Calculated properties

According to HISS, V_O + 2 H near the a-ZrO2/a-Al2O3 interface (0.1 Å into the a-Al2O3 from interface 1) (remark: one site in one model; a metastable level in HSE06; the same calculation in HSE06 missed its lab check) has a defect level (+1/0) above E_V of a-ZrO2 of 3.57 eV. At the HSE06 level, an O vacancy with added H near the interface of amorphous ZrO2 on amorphous SiO2 (1.2 Å into the amorphous ZrO2 from interface 1) (remark: one site in one model; a metastable level; the passivant doesn't stay bonded at the defect; includes a wider rearrangement of the stack; this method missed its lab check) shows a defect level (+2/+1) above E_V of a-ZrO2 of 2.53 eV.